First-principles data

Q: What does rev-vdW-DF2 give for cyclo[C(CH2CH3)CH2CH2CH2CH2]* → cyclo[C(CH2CH3)CH2CH2CH2CH]* + H* on Ni/Si-terminated NiSi(111) (remark: not checked against measurements)?
A: The reaction energy relative to isolated adsorbed species, without coadsorbate interactions is -0.37 eV.

Task: estimate the B2GP-PLYP-D3(BJ)//ωB97X-D3(BJ) result for e + InBr3(CO) → Br + InBr2(CO)+ + 2e (dissociative ionization, gas phase) (remark: not checked against measurements).
Answer: thermochemical reaction threshold ΔE(0 K) 10.69 eV

Q: What does r²SCAN give for Ti at the (10-11)[1-210] symmetric tilt grain boundary in hcp Ru (most stable site, one solute atom per 0.66 nm²)?
A: The solute-to-nearest-Ru distance for the Ti solute is 2.62 angstrom, the Ti solute charge from Bader analysis is 1.46 e and the Voronoi polyhedral volume of the Ti solute atom is 14.4 Å3.

Task: estimate the rev-vdW-DF2 on r2SCAN+rVV10 geometries result for the reaction Al-O + H2O → Al-OH + H-O of one molecule with one Al-O bond in amorphous MgAl2O4 (lowest found in a search over such bonds) (remark: the same calculation in r2SCAN+rVV10 missed its lab check on reaction energies; a learned potential made the glass; the search is unsure in glasses with a metal; the attacked bond doesn't fully break; includes a lasting rearrangement of the glass).
Answer: E(product) − E(empty glass) − E(free molecule) -0.92 eV

Q: What does LAK on r2SCAN geometries give for a Zn atom (bonded to 4 O; 3.63 Å from the defect) at interstitial H (charge -1; as a hydroxyl; nearest metals Zn at 2.5 Å, Zn at 2.5 Å, Zn at 3.2 Å, Ga at 3.6 Å and In at 3.6 Å) in InGaZnO4 (amorphous, low density, 4.75 g/cm³) (remark: such values missed their lab check; a learned potential made the glass; metals trap two of the electrons, and in HSE06 such forms are almost never as stable as charge +1)?
A: The C_Q (e²qQ/h) of ⁶⁷Zn is -15.5 MHz.

Q: What does r²SCAN give for molybdenum in an interstitial position (Mo_i) in ordered Ga0.125Al0.875N (Cm) (ordered alloy) (remark: the guest may have taken a host atom's site)?
A: The nearest-neighbour Mo–N distance, charge state +5 is 1.91 angstrom.

Task: estimate the r2SCAN-D4//ωB97X-D3(BJ) result for e + GaH2(PH3) → H + GaH(PH3)+ + 2e (dissociative ionization, gas phase) (remark: not checked against measurements).
Answer: thermochemical reaction threshold ΔE(0 K) 9.31 eV

Task: estimate the r²SCAN result for interstitial Sb in amorphous Al2O3 (Fermi energy at midgap) (remark: not checked against measurements; a learned potential made the glass).
Answer: minimum-energy charge state q 1 e

Q: What does r2SCAN+rVV10 give for SiBr4 on θ = 0.25 ML O (fcc hollows, 2×2) on Ir(111) (molecular adsorption, coverage 0.98 nm⁻²) (remark: at best metastable, as a reacted form is lower in r2SCAN+rVV10)?
A: The shortest bond from adsorbate Br to surface Ir is 2.51 angstrom, the shortest bond from adsorbate Si to surface Ir is 2.45 angstrom, the shortest bond from adsorbate Si to surface O is 1.71 angstrom and the largest Δr(Br–Si) upon adsorption is 0.329 angstrom.

Q: What does ωB97M-V//ωB97X-D3(BJ) give for the gas-phase dissociative ionization e⁻ + AlMeI → AlMe + I⁺ + 2 e⁻ (remark: not checked against measurements)?
A: The thermochemical reaction threshold ΔE(0 K) is 12.30 eV.

Task: estimate the HSE result for cobalt-doped tetragonal Hf0.5Zr0.5O2 (space group P42/nmc) with Co on 6.25% of its cation sites and compensating vacancies on 3.12% of its O sites (zero stress, one Hf15Zr15Co2O62 special quasirandom structure (SQS)) (remark: the same calculation in r2SCAN+rVV10 missed its lab check; the tetragonal cell is distorted, and is tetragonal only on average).
Answer: ⟨ε^S⟩, static relative permittivity 41.8, minimum principal value of the static relative permittivity tensor at fixed strain 20.0, intermediate principal static dielectric constant at constant strain 37.3 and largest principal low-frequency dielectric constant, clamped (fixed strain) 67.9

Task: estimate the rev-vdW-DF2 result for HI adsorbed on the bare (110) facet of Mo (coverage 0.89 per nm², reacted: split into I (on Mo) and H (on Mo), 1 I-H bond opened) (remark: the same calculation in r2SCAN+rVV10 missed its lab check; other products may be lower).
Answer: reactive adsorption energy from the gas (negative if exothermic) -3.37 eV

Task: estimate the a collision-limit estimate on ωB97M-V//PBE0-D3(BJ) result for the gas-phase reaction NiCl2(tmeda) → NiCl(tmeda) + Cl (tmeda: tetramethylethylenediamine) (remark: not checked against measurements).
Answer: upper limit of log10 k∞ (k∞ in s⁻¹) at 200 °C -22.5, upper limit of log10 k∞ (k∞ in s⁻¹) at 300 °C -15.6 and upper limit of log10 k∞ (k∞ in s⁻¹) at 400 °C -10.7

Task: estimate the LAK ΔSCF on r2SCAN geometries result for an O atom (neighbours Ga at 1.85 Å (which has 4 O), In at 2.04 Å (4 O), In at 2.14 Å (6 O); H at 2.26 Å; 2.26 Å from the defect) at interstitial H (charge -1; as H on metal; nearest metals Ga at 1.5 Å, In at 1.9 Å, In at 3.1 Å, Ga at 3.2 Å and Ga at 3.2 Å) in a-InGaO (In:Ga = 1:1) (remark: not checked against measurements; a learned potential made the glass; usually not the lowest form at this charge; without the cell's charged background, about 0.2 eV higher per unit of positive charge).
Answer: O 1s chemical shift in binding energy, referenced to the average of all O sites in the defect-free film -0.33 eV

Task: estimate the ωB97M-V/SMD//B3LYP-D4 with no outer waters result for the aqueous complexation reaction [Al(H2O)6]³⁺ + HO2⁻ = [Al(HO2)(H2O)5]²⁺ + H2O (ligand, in any protonation state: peroxide) (remark: this method missed its lab check; the method's mean absolute error on like measurements is 8.1 log units).
Answer: log K for binding at 25 °C 18.5 and standard reaction free energy ΔG° at 25 °C -105.5 kJ/mol

Task: estimate the r2SCAN+rVV10 result for the (-111) surface of monoclinic HfO2, bare at first, then loaded with 10.7 HF per nm² (A = 1.31 nm² per surface cell) (remark: a rebuilt layer, which a real surface needn't reach).
Answer: avg. Bader partial charge prior to modification, surface Hf binding 1 added F 2.70 e, mean QTAIM (Bader) atomic charge of surface Hf in the modified surface, 1 added F attached 2.75 e, initial mean bond distance to back-bonded O neighbours, intact bonds, for surface Hf that takes up 1 added F 2.129 angstrom and mean bond distance from surface Hf carrying 1 added F to its back-bonded O neighbors, intact bonds, after modification 2.148 angstrom

Q: What does r²SCAN give for an O atom (bonded to 3 In; to 4 In without the defect; 3.21 Å from the defect) at an O vacancy holding two H (charge +2; as one H on metal and a hydroxyl; the missing O was bonded to 3 In and 1 Ga; nearest metals Ga at 1.7 Å, In at 2.3 Å, In at 2.6 Å, In at 2.9 Å and In at 3.3 Å) in non-crystalline In–Ga–Zn oxide with [In]:[Ga]:[Zn] = 3:1:1 (remark: such values missed their lab check; a learned potential made the glass)?
A: The C_Q(¹⁷O) is -5.58 MHz and the electric field gradient asymmetry parameter is 0.84.

Task: estimate the HSE result for a single Si vacancy in the near-interface region of Si3N4 on (001)-oriented Si (5.5 Å into the Si from interface 2, at a site bonded to 4 Si) (remark: one site in one model; one charge is only metastable; this method missed its lab check).
Answer: thermodynamic transition level ε(-1/-2) relative to the Si valence band maximum 1.30 eV, trap depth below the Si conduction band, -1/-2 transition -0.18 eV, (-1/-2) charge transition level above the a-Si3N4 VBM 2.70 eV and (-1/-2) charge transition level below the CBM of amorphous Si3N4 1.75 eV

Task: estimate the RPBE result for a regular B-N bond near the interface of h-BN on monolayer WSe2 (1.9 Å into the h-BN from interface 1, total charge 0, reaction: among the atoms of B-N + H2, a step that breaks H-H and forms B-H and N-H) (remark: one path at one site in one model; a more direct path may be much lower; may include a change elsewhere in the stack; not checked against measurements).
Answer: barrier for the forward reaction 1.78 eV and reverse barrier 0.51 eV

Task: estimate the r2SCAN+rVV10//rev-vdW-DF2 result for the reaction Mo(CH3NCH2)* → Mo* + CH3NCH2* on Si-terminated hexagonal MoSi2(10-11) (remark: the same calculation in rev-vdW-DF2 missed its lab check; the surface itself rearranges).
Answer: forward activation barrier from the adsorbed reactant 1.27 eV

Task: estimate the HSE result for an O vacancy holding one H (charge 0; as H on metal; the missing O was bonded to 2 Ga and 2 Zn; nearest metals Zn at 1.8 Å, Ga at 1.9 Å, Zn at 2.2 Å, Ga at 2.3 Å and Ga at 3.2 Å) in a-GaZnO (Ga:Zn = 5:1) (remark: not checked against measurements; a learned potential made the glass).
Answer: relative energy referenced to the average of the two adjacent charge states (if positive, not stable at any Fermi level) 1.39 eV

Task: estimate the r²SCAN result for Ag solute atom at a CSL interface of Cu(111) and Ti(0001) (lowest-energy site, 1 solute per 0.66 nm², 4:3 coincidence of surface cells, 30° rotation, Ti strained -0.6% and -0.6%) (remark: an idealized interface, with no sites tried inside the Ti).
Answer: solute-to-nearest-Cu distance for the Ag solute 2.50 angstrom, solute-to-nearest-Ti distance for the Ag solute 2.58 angstrom, Hirshfeld magnetic moment on the Ag solute atom 0.00 μB and Voronoi polyhedral volume of the Ag solute atom 13.5 Å3

Task: estimate the r2SCAN ΔSCF on r2SCAN+rVV10 geometries result for a surface Al atom (bonded to 6 Ru and Al, and to F of the adsorbate; 0.1 Å above the adsorbate-free surface's top heavy atom) beside reacted WF6 (split into F4W (on Al and Ru) and 2 × F (on Al and Ru)) on bare, unpassivated (110) RuAl (adsorbed at a surface density of 1.00 × 10¹⁴ per cm²) (remark: its lab check passed, but had no case like this; its calibration, in a metal, may not carry over; other products may be lower).
Answer: BE(Al 2p3/2) relative to the Fermi edge with single-line experimental calibration 72.45 eV

Q: What does PBE0-D3(BJ)//ωB97X-D3(BJ) give for the gas-phase dissociative electron attachment e⁻ + GeF4(NCMe) → GeF4⁻ + MeCN (NCMe: acetonitrile) (remark: not checked against measurements)?
A: The thermochemical reaction threshold ΔE(0 K) is -1.18 eV.

Task: estimate the HISS + transition-state theory with r2SCAN prefactors result for interstitial H in amorphous Ga-Zn oxide (Ga:Zn = 1:2) (156-atom sample no. 4) (remark: a learned potential made the glass; the activation energy is too high, to judge by measurements).
Answer: trap-limited defect diffusivity at 100 °C as log10(D in cm²/s), E_F at the CBM, trapping in charge state -1 -21.4, trap-limited defect diffusivity at 200 °C as log10(D in cm²/s), E_F at the CBM, trapping in charge state -1 -17.2, trap-limited defect diffusivity at 300 °C as log10(D in cm²/s), E_F at the CBM, trapping in charge state -1 -14.4 and trap-limited defect diffusivity at 400 °C as log10(D in cm²/s), E_F at the CBM, trapping in charge state -1 -12.4

Q: What does rev-vdW-DF2 give for an ε-TaN(10-11) slab with a layer of C adatoms on its N-terminated surface (lateral cell area: 1.12 nm²)?
A: The eΦ at an adsorbate coverage of 0.9 per nm² is 4.60 eV, the mean atoms-in-molecules (Bader) net charge per adsorbate at 0.9 per square nanometre is -1.37 e, the eΦ at an adsorbate coverage of 3.6 per nm² is 5.54 eV and the mean atoms-in-molecules (Bader) net charge per adsorbate at 3.6 per square nanometre is -1.33 e.

Q: What does transition-state theory on HSE06-D3(BJ)//r2SCAN+rVV10 give for RuO4 adsorbed on a full inhibitor layer of 1,2,4-triazole (bound by triazole + OH* → C2H2N3* + H2O; 3.4 per nm²) on amorphous SiO2 with 4.1 OH per nm² (1.45 nm² cell) (remark: not checked against measurements; one patch of a glass that a learned potential made; the slab has a lower form; with estimated vibrations)?
A: The molecular desorption activation energy from the local Arrhenius slope at 250 °C is 0.39 eV, the log10 of the rate constant for non-dissociative desorption in s⁻¹ at 150 °C is 10.7, the log10 of the rate constant for non-dissociative desorption in s⁻¹ at 250 °C is 11.6 and the log10 of the rate constant for non-dissociative desorption in s⁻¹ at 350 °C is 12.2.

Task: estimate the transition-state theory on ωB97M-V//r2SCAN+rVV10 result for the reaction Mo(cht)(CO)2* + H2 → Mo(cht)(CO)(H2)* + CO on amorphous Al2O3 with 7.2 OH per nm², carrying the product of Mo(cht)(CO)3 → Mo(cht)(CO)2* + CO (supercell area 1.11 nm², p_gas = 10 Pa) (remark: not checked against measurements; one patch of a glass that a learned potential made; the ligand could probably leave far faster unaided; the slab has a lower form).
Answer: log10 of the net rate per site in s⁻¹ at 150 °C, for this reaction in the absence of competing ones -12.2, log10 of the net rate per site in s⁻¹ at 250 °C, for this reaction in the absence of competing ones -8.9, log10 of the net rate per site in s⁻¹ at 350 °C, for this reaction in the absence of competing ones -6.6 and log10 of the net rate per site in s⁻¹ at 450 °C, for this reaction in the absence of competing ones -4.9

Task: estimate the CCSD(T)//ωB97X-D3(BJ) result for the appearance of H⁺ from gaseous P(O)H2 under electron impact (co-products: P(O)H + 2 e⁻) (remark: not checked against measurements).
Answer: thermochemical reaction threshold ΔE(0 K) 15.60 eV

Q: What does RPBE//r2SCAN+rVV10 give for the reaction O(surface) + 2 HF(g) → 2 F(surface) + H2O(g) on initially bare anatase TiO2(101), after replacing 1.7 O per nm² by 2 F each (1.16 nm² cell) (remark: not checked against measurements)?
A: The coverage-averaged reaction energy, 0 → this coverage is -1.06 eV and the ΔE_r averaged over the coverage interval starting at 0.9 nm⁻² and ending at this coverage is -1.09 eV.

Task: estimate the r2SCAN+rVV10 result for the etch step SOCl2(g) → Cl (on 1 Si) + SOCl (on 1 N and 1 Si) (SOCl2 breaking its S-Cl bond) on unpassivated β-Si3N4 (0001) surface (1.50 nm² slab model) (remark: not checked against measurements; the surface is metastable, as it has a lower form).
Answer: product energy relative to the separated reactants -4.44 eV

Task: estimate the PBEsol ΔSCF on r2SCAN+rVV10 geometries result for an O atom (bonded to C, and to Si and Ti of the surface) of intact adsorbed acetic acid on pristine (001) facet of C54-type TiSi2 (adsorbed at a surface density of 0.64 × 10¹⁴ per cm²) (remark: its lab check passed, but had no case like this; the thin slab distorts; the surface is metastable, as it has a lower form).
Answer: BE(O 1s) relative to the Fermi edge with single-line experimental calibration 532.18 eV